At the TM level, Nb4B2SnS (P-6m2) shows a volume of 15.1 Å³/atom.
At the HSE06 level, Ru2PtCuAl2 (#5) shows a density of states within about 0.2 eV of the Fermi level of 0.332 states/eV per atom.
At the evGW@r2SCAN level, Zn2SnSeS3 (#8) shows a theoretical smallest direct gap of 3.268 eV.
According to r2SCAN+D3(BJ), Rb2CdF2I2 (#139) has a lowest optical phonon at the zone centre (negative if imaginary) of 40.80 cm⁻¹, a mean electronic relative permittivity of 3.173, a long-wavelength refractive index (mean over directions) of 1.781 and a birefringence (extraordinary less ordinary index) of 0.147.